Simulation summary

crystal	space group	system	method	remark	result
SiO2 on (110) silicon	-	Si atom (bonded to 3 O at 1.62 to 1.64 Å and 1 Si at 2.54 Å; 1.4 Å from the defect's centre; 2.2 Å into the amorphous SiO2 from the interface) at an O vacancy (charge 0; 0.9 Å into the amorphous SiO2 from the interface) in a stack	r2SCAN ΔSCF on HSE06 geometries	atoms' shifts narrowly missed their lab check; one small model of the interface; the frozen core made Si's shifts 12% too large in test molecules	ΔBE (Si 2p, same atom, with defect minus without) -0.82 eV
nitrided SiO2 layer on the basal faces of 4H-SiC	-	Si atom (bonded to 3 O at 1.63 to 1.64 Å and 1 Si at 2.56 Å; 1.4 Å from the defect's centre; 4.1 Å into the amorphous SiO2 from the interface at the C face (000-1) of 4H-SiC) at an O vacancy (charge 0; 5.4 Å into the amorphous SiO2 from the interface at the C face (000-1) of 4H-SiC) in a stack	PBEsol ΔSCF on HSE06 geometries	atoms' shifts narrowly missed their lab check; one small model of the interface; the frozen core made Si's shifts 12% too large in test molecules	ΔBE (Si 2p, same atom, with defect minus without) -0.53 eV; ΔEB^initial(Si 2p) vs. the same atom without the defect 0.08 eV; final-state contribution to the Si 2p core-level shift relative to the same atom without the defect -0.61 eV
SiO2 on (001)-oriented Si0.75Ge0.25 strained to match the silicon lattice	-	Si atom (bonded to 3 O at 1.63 to 1.65 Å and 1 Si at 2.52 Å; 1.3 Å from the defect's centre; 4.7 Å into the amorphous SiO2 from the interface) at an O vacancy (charge 0; 5.6 Å into the amorphous SiO2 from the interface) in a stack	r2SCAN ΔSCF on HSE06 geometries	atoms' shifts narrowly missed their lab check; one small model of the interface; the alloy is an ordered stand-in; the frozen core made Si's shifts 12% too large in test molecules; includes this model's interface dipole	ΔEB(Si 2p) with respect to the mean EB inside the Si0.75Ge0.25 without the defect 3.60 eV
amorphous Al2O3 on amorphous SiO2	-	Si atom (bonded to 4 O at 1.59 to 1.83 Å; 2.3 Å from the defect's centre; 2.2 Å into the amorphous SiO2 from the interface) at an O vacancy (charge +2; 3.1 Å into the amorphous SiO2 from the interface) in a stack	HSE06 ΔSCF	atoms' shifts narrowly missed their lab check; one small model of the interface; atoms move off their sites; the frozen core made Si's shifts 12% too large in test molecules; not converged with the cell's size	Si 2p binding energy shift relative to the average inside the defect-free amorphous SiO2 1.94 eV
HfO2/SiO2 on Si0.75Ge0.25(001) pseudomorphically strained to Si	-	Si atom (bonded to 1 N at 1.84 Å, 2 Si at 2.38 to 2.49 Å and 1 Ge at 2.53 Å; bonded to the added N; 1.8 Å into the Si0.75Ge0.25 from the Si0.75Ge0.25/SiO2 interface at the channel's upper face) at N on Si's site with added H (charge 0; 3.2 Å into the Si0.75Ge0.25 from the Si0.75Ge0.25/SiO2 interface at the channel's upper face) in a stack	PBEsol ΔSCF on HSE06 geometries	atoms' shifts narrowly missed their lab check; one small model of the interface; the alloy is an ordered stand-in; the frozen core made Si's shifts 12% too large in test molecules	ΔBE (Si 2p, same atom, with defect minus without) 0.92 eV; ΔEB^initial(Si 2p) vs. the same atom without the defect 0.86 eV; final-state contribution to the Si 2p core-level shift relative to the same atom without the defect 0.06 eV
beta-Si3N4	P63/m	Hf on Si's site next to O on N's site, charge -3, on the N site with 3 Si at 1.73 to 1.74 Å, atom: Si with 1 O at 1.65 Å and 3 N at 1.75 Å, 1.6 Å from the defect	r2SCAN ΔSCF	such values missed their lab check; the frozen core may make Si's shifts 10 to 20% too large	binding-energy shift of the Si 2p photoemission peak from its position in the defect-free material -1.72 eV; initial-state component of the silicon 2p XPS chemical shift, referenced to the defect-free host -1.65 eV; final-state contribution to the Si 2p core-level shift relative to the perfect crystal -0.07 eV
(001) silicon with HfO2 over an interlayer of SiO2	-	Si atom (bonded to 3 Si at 2.34 to 2.40 Å and 1 Al at 2.38 Å; bonded to the added Al; 1.7 Å into the Si from the Si/SiO2 interface at the channel's upper face) at a Si dangling bond (backed by two Si and one O) with Al in place of the Si (charge 0; 0.7 Å into the Si from the Si/SiO2 interface at the channel's upper face) in a stack	r2SCAN ΔSCF on HSE06 geometries	atoms' shifts narrowly missed their lab check; one small model of the interface; the frozen core made Si's shifts 12% too large in test molecules	Si 2p core-level binding-energy shift ΔEB from the average peak position inside the pristine silicon -0.40 eV
zircon-type HfSiO4	-	complex of a La dopant on a Hf site and a P dopant on a Si site (La_Hf–P_Si), charge -2, atom: Si with 4 O at 1.67 to 1.71 Å and 1 P at 2.30 Å, 2.3 Å from the defect	r2SCAN ΔSCF	such values missed their lab check; the frozen core may make Si's shifts 10 to 20% too large	binding-energy shift of the Si 2p photoemission peak from its position in the defect-free material -0.82 eV; initial-state component of the silicon 2p XPS chemical shift, referenced to the defect-free host -0.48 eV; final-state contribution to the Si 2p core-level shift relative to the perfect crystal -0.34 eV
SiO2 on diamond(111)	-	Si atom (bonded to 4 O at 1.60 to 1.63 Å; 4.6 Å into the amorphous SiO2 from the interface) in a stack	HSE06 ΔSCF	atoms' shifts narrowly missed their lab check; one small model of the interface; the frozen core made Si's shifts 12% too large in test molecules	Si 2p XPS peak shift towards higher binding energy from the average position inside the amorphous SiO2 0.15 eV
Si4O5N2 on (001) silicon	-	Si atom (bonded to 3 O at 1.64 to 1.66 Å and 1 Si at 2.48 Å; 1.3 Å from the defect's centre; 4.2 Å into the amorphous Si4O5N2 from the interface) at an O vacancy (charge 0; 4.2 Å into the amorphous Si4O5N2 from the interface) in a stack	r2SCAN ΔSCF on HSE06 geometries	atoms' shifts narrowly missed their lab check; one small model of the interface; the frozen core made Si's shifts 12% too large in test molecules; includes this model's interface dipole	Si 2p core-level binding-energy shift ΔEB from the average peak position inside the pristine silicon 3.48 eV
cubic AlAs	-	complex of a Si dopant on an Al site and a Te dopant on an As site (Si_Al–Te_As), charge 0, atom: Si with 3 As at 2.41 Å and 3 Al at 2.93 to 2.94 Å, part of the defect	PBEsol ΔSCF on r2SCAN geometries	such values missed their lab check; one k-point can split like atoms by about 0.3 eV; the frozen core may make Si's shifts 10 to 20% too large	ΔEB(Si 2p) relative to Si_Al (q = +1) -1.41 eV
zinc-blende GaP	-	complex of a Mg dopant on a Ga site and a Si dopant on a Ga site (Mg_Ga–Si_Ga), charge 0, atom: Si with 4 P at 2.24 to 2.29 Å, part of the defect	HSE06 ΔSCF on r2SCAN geometries	such values missed their lab check; one k-point can split like atoms by about 0.3 eV; the frozen core may make Si's shifts 10 to 20% too large	ΔEB(Si 2p) relative to Si_Ga (q = +1) -0.34 eV
Si2N2O on (001) silicon	-	Si atom (bonded to 1 H at 1.48 Å, 2 N at 1.64 to 1.71 Å and 1 O at 1.77 Å; 2.3 Å from the defect's centre; 3.7 Å into the amorphous Si2N2O from the interface) at an N vacancy (charge +1; 2.7 Å into the amorphous Si2N2O from the interface) in a stack	PBEsol ΔSCF on HSE06 geometries	atoms' shifts narrowly missed their lab check; one small model of the interface; atoms move off their sites; the frozen core made Si's shifts 12% too large in test molecules; includes this model's interface dipole	Si 2p core-level binding-energy shift ΔEB from the average peak position inside the pristine silicon 3.11 eV; initial-state contribution to the Si 2p core-level shift relative to the mean line position inside the defect-free Si 1.79 eV; Si 2p final-state shift, referenced to the mean peak position in the interior of the pristine Si 1.32 eV
HfO2 on (001) silicon	-	Si atom (bonded to 2 O at 1.61 to 1.76 Å and 2 Si at 2.33 to 2.35 Å; 2.4 Å from the defect's centre; 0.5 Å into the Si from the interface) at an O vacancy with added H (charge +3; 0.5 Å into the amorphous HfO2 from the interface) in a stack	r2SCAN ΔSCF on HSE06 geometries	atoms' shifts narrowly missed their lab check; one small model of the interface; includes a wider rearrangement of the stack; atoms move off their sites; the passivant doesn't stay bonded at the defect; the frozen core made Si's shifts 12% too large in test molecules	ΔBE (Si 2p, same atom, with defect minus without) 0.22 eV
SiO2 on (001)-oriented Si0.5Ge0.5 strained to match the silicon lattice	-	Si atom (bonded to 1 H at 1.67 Å, 1 O at 1.70 Å, 2 Si at 2.31 to 2.32 Å and 1 Ge at 2.36 Å; bonded to the added H; 2.5 Å into the Si0.5Ge0.5 from the interface) at interstitial H (charge -1; 3.3 Å into the Si0.5Ge0.5 from the interface) in a stack	PBEsol ΔSCF on HSE06 geometries	atoms' shifts narrowly missed their lab check; one small model of the interface; the alloy is an ordered stand-in; the frozen core made Si's shifts 12% too large in test molecules	ΔEB(Si 2p) with respect to the mean EB inside the Si0.5Ge0.5 without the defect -0.46 eV; ΔE_init(Si 2p) relative to the mean binding energy inside defect-free Si0.5Ge0.5 -0.74 eV; total Si 2p BE shift minus its initial-state part (ref. mean line inside defect-free Si0.5Ge0.5) 0.28 eV
h-BN	P6_3/mmc	complex of a Si dopant on a B site and an interstitial H atom (Si_B–H_i), at the measured lattice, charge 0, atom: Si with 1 H at 1.44 Å and 3 N at 1.68 Å, part of the defect	HSE06 ΔSCF on r2SCAN geometries	such values missed their lab check; the frozen core may make Si's shifts 10 to 20% too large	ΔEB(Si 2p) relative to Si_B (q = +1) -2.25 eV
4H-SiC	-	interstitial Fe atom (Fe_i), 4H polytype, charge +2, atom: Si with 4 C at 1.79 to 1.96 Å and 1 Fe at 2.11 Å, 2.1 Å from the defect	HSE06 ΔSCF on r2SCAN geometries	such values missed their lab check; the frozen core may make Si's shifts 10 to 20% too large	Si 2p XPS chemical shift vs. the equivalent site in the defect-free crystal 1.36 eV; Si 2p core-level shift with respect to the site-averaged pristine bulk value 1.38 eV
amorphous SiO2 between Mo(110) electrodes with 1.8 more O per nm²	-	Si atom (bonded to 3 O at 1.64 to 1.70 Å and 1 N at 1.74 Å; bonded to the added N; 3.0 Å into the amorphous SiO2 from the electrode's outer plane) at N on O's site (1.5 Å outside the electrode's outer plane) in a stack	PBEsol ΔSCF on r2SCAN geometries	atoms' shifts narrowly missed their lab check; one small model of the interface; the stack has a lower, rebuilt form; the frozen core made Si's shifts 12% too large in test molecules	ΔBE (Si 2p, same atom, with defect minus without) -0.32 eV; ΔEB^initial(Si 2p) vs. the same atom without the defect -0.04 eV; final-state contribution to the Si 2p core-level shift relative to the same atom without the defect -0.28 eV
zinc-blende Si0.5Ge0.5	-	Cu dopant on a Si site (Cu_Si), an ordered alloy, charge -3, atom: Si with 4 Ge at 2.39 to 2.41 Å, 3.9 Å from the defect	HSE06 ΔSCF on r2SCAN geometries	such values missed their lab check; one k-point can split like atoms by about 0.3 eV; the frozen core may make Si's shifts 10 to 20% too large	binding-energy shift of the Si 2p photoemission peak from its position in the defect-free material -0.90 eV
SiO2/GaN (polar faces)	-	Si atom (bonded to 4 O at 1.61 to 1.63 Å; 2.9 Å from the defect's centre; 5.3 Å into the amorphous SiO2 from the interface at the N face (000-1) of GaN) at an O vacancy (charge +2; 2.7 Å into the amorphous SiO2 from the interface at the N face (000-1) of GaN) in a stack	PBEsol ΔSCF on HSE06 geometries	atoms' shifts narrowly missed their lab check; one small model of the interface; the frozen core made Si's shifts 12% too large in test molecules	ΔBE (Si 2p, same atom, with defect minus without) 0.69 eV; ΔEB^initial(Si 2p) vs. the same atom without the defect 0.61 eV; final-state contribution to the Si 2p core-level shift relative to the same atom without the defect 0.08 eV
cubic BAs	F-43m	complex of a Si dopant on an As site and a Si dopant on a B site (Si_As–Si_B), charge 0, atom: Si with 1 Si at 2.24 Å and 3 As at 2.28 Å, part of the defect	PBEsol ΔSCF on r2SCAN geometries	such values missed their lab check; one k-point can split like atoms by about 0.3 eV; the frozen core may make Si's shifts 10 to 20% too large	ΔEB(Si 2p) relative to Si_B (q = +1) -0.92 eV
alpha-Al2O3	R-3c	complex of a La dopant on an Al site and a Si dopant on an Al site (La_Al–Si_Al), charge +1, atom: Si with 6 O at 1.81 to 1.84 Å, part of the defect	HSE06 ΔSCF on r2SCAN geometries	such values missed their lab check; the frozen core may make Si's shifts 10 to 20% too large	ΔEB(Si 2p) relative to Si_Al (q = +1) -0.26 eV
SiO2/Si3N4 interface	-	Si atom (bonded to 3 N at 1.75 to 1.79 Å and 1 Si at 2.42 Å; 1.5 Å from the defect's centre; 0.5 Å into the amorphous Si3N4 from the interface) at an O vacancy (charge -1; spin moment 1 μB; 0.3 Å into the amorphous Si3N4 from the interface) in a stack	r2SCAN ΔSCF on HSE06 geometries	atoms' shifts narrowly missed their lab check; one small model of the interface; the mean of any spin-split line; the carrier is trapped on other atoms nearby; the frozen core made Si's shifts 12% too large in test molecules	Si 2p binding energy shift relative to the average inside the defect-free amorphous Si3N4 -0.54 eV
pseudomorphic Si0.5Ge0.5/Si(001)	-	Si atom (bonded to 3 Si at 2.35 to 2.42 Å; 2.1 Å from the defect's centre; 2.0 Å into the Si from the interface) at a Si vacancy (charge -2; 3.4 Å into the Si from the interface) in a stack	r2SCAN ΔSCF on HSE06 geometries	atoms' shifts narrowly missed their lab check; one small model of the interface; the frozen core made Si's shifts 12% too large in test molecules; includes this model's interface dipole	ΔEB(Si 2p) with respect to the mean EB inside the Si0.5Ge0.5 without the defect -0.91 eV
bixbyite Y2O3	-	complex of a Hf dopant on an Y site and a Si dopant on an Y site (Hf_Y–Si_Y), charge -2, on the Y site with 6 O at 2.25 to 2.33 Å and the Y site with 6 O at 2.28 Å, atom: Si with 2 O at 1.77 to 1.81 Å, part of the defect	r2SCAN ΔSCF	such values missed their lab check; the frozen core may make Si's shifts 10 to 20% too large	ΔEB(Si 2p) relative to Si_Y (q = +1) -4.23 eV; initial-state term of ΔEB(Si 2p) (reference: Si on the Y site, defect charge +1) -3.09 eV; final-state contribution to the Si 2p core-level shift relative to Si on the Y site in charge state +1 -1.14 eV
SiO2 on the polar faces of Al0.25Ga0.75N	-	added Si atom (bonded to 4 N at 1.72 to 1.97 Å; 1.6 Å into the Al0.25Ga0.75N from the interface at the metal face (0001) of Al0.25Ga0.75N) at a Ga dangling bond (backed by three N) with Si in place of the Ga (charge +2; 1.6 Å into the Al0.25Ga0.75N from the interface at the metal face (0001) of Al0.25Ga0.75N) in a stack	PBEsol ΔSCF on HSE06 geometries	atoms' shifts narrowly missed their lab check; one small model of the interface; the frozen core made Si's shifts 12% too large in test molecules; includes this model's interface dipole	Si 2p binding energy shift relative to the average inside the defect-free amorphous SiO2 0.54 eV; initial-state term of the Si 2p XPS chemical shift, measured from the mean peak position within the amorphous SiO2 layer of the model without the defect 1.79 eV; core-hole screening part of the silicon 2p XPS peak shift from the mean position inside the defect-free amorphous SiO2 layer -1.25 eV
amorphous InGaZnO4 capped with amorphous SiO2	-	Si atom (bonded to 4 O at 1.57 to 1.77 Å; 2.8 Å from the defect's centre; 4.6 Å into the amorphous SiO2 from the interface) at an O vacancy (charge +2; 3.2 Å into the amorphous SiO2 from the interface) in a stack	r2SCAN ΔSCF on HSE06 geometries	atoms' shifts narrowly missed their lab check; one small model of the interface; includes a wider rearrangement of the stack; atoms move off their sites; the frozen core made Si's shifts 12% too large in test molecules; not converged with the cell's size	ΔBE (Si 2p, same atom, with defect minus without) 2.14 eV
pseudomorphic silicon on Si0.75Ge0.25(001)	-	Si atom (bonded to 4 Si at 2.36 to 2.37 Å; 4.1 Å from the defect's centre; 0.7 Å into the Si from the interface) at interstitial H (charge +1; 1.3 Å into the Si from the interface) in a stack	PBEsol ΔSCF on HSE06 geometries	atoms' shifts narrowly missed their lab check; one small model of the interface; the frozen core made Si's shifts 12% too large in test molecules; includes this model's interface dipole	ΔEB(Si 2p) with respect to the mean EB inside the Si0.75Ge0.25 without the defect 0.25 eV; ΔE_init(Si 2p) relative to the mean binding energy inside defect-free Si0.75Ge0.25 0.23 eV; total Si 2p BE shift minus its initial-state part (ref. mean line inside defect-free Si0.75Ge0.25) 0.02 eV
diamond cubic Si	-	complex of a substitutional Pt impurity and a substitutional Sb impurity (Pt_Si–Sb_Si), charge -1, atom: Si with 1 Pt at 2.31 Å and 3 Si at 2.32 to 2.33 Å, 2.3 Å from the defect	PBEsol ΔSCF on r2SCAN geometries	such values missed their lab check; the ground state's spin is unsure; one k-point can split like atoms by about 0.3 eV; the frozen core may make Si's shifts 10 to 20% too large	binding-energy shift of the Si 2p photoemission peak from its position in the defect-free material -0.94 eV
zinc-blende GaAs	-	complex of a Si dopant on an As site and a Si dopant on a Ga site (Si_As–Si_Ga), charge 0, atom: Si with 1 Si at 2.34 Å and 3 Ga at 2.40 Å, part of the defect	PBEsol ΔSCF on r2SCAN geometries	such values missed their lab check; one k-point can split like atoms by about 0.3 eV; the frozen core may make Si's shifts 10 to 20% too large; less sure, as charge may have moved towards the hole	ΔEB(Si 2p) relative to Si_Ga (q = +1) -2.13 eV
amorphous Hf0.5Zr0.5O2 on amorphous SiO2	-	Si atom (bonded to 4 O at 1.58 to 1.70 Å; 2.3 Å from the defect's centre; 0.9 Å into the amorphous SiO2 from the interface) at interstitial H (charge +1; 1.7 Å into the amorphous SiO2 from the interface) in a stack	r2SCAN ΔSCF on HSE06 geometries	atoms' shifts narrowly missed their lab check; one small model of the interface; the frozen core made Si's shifts 12% too large in test molecules	Si 2p binding energy shift relative to the average inside the defect-free amorphous SiO2 -0.07 eV